When the (10-10) surface of CoPt2Sn3 (P63/mmc) is calculated with RPBE (remark: on (10−10), next to Co and Sn), the energy of O2's fragments side by side in RPBE is -2.57 eV.